Simulation summary

| Formula | Symmetry | Method | Remark | Highest optical phonon frequency at Γ [1/cm] |
|---|---|---|---|---|
| PbHgSeTe | P3m1 | PET-OMat-S (machine-learned potential) | without LO-TO splitting | 146 |